Computed values

## gaseous B2H6, name: diborane
ωB97X-D3(BJ) results
Hirshfeld net atomic charge on each boron: 0.06 e
minimum Hirshfeld atomic charge q(H): -0.05 e
maximum Hirshfeld partial charge among the H atoms: 0.03 e